DFT results

We ran r2SCAN0 on Cd₂SnGeO₆ (No. 146) and found that its theoretical lowest direct bandgap is 3.757 eV.